[MACE-MPA-0 (machine-learned potential)] Al4AuPd [P4/mmm, tetragonal]: bulk modulus B_0 = 108 GPa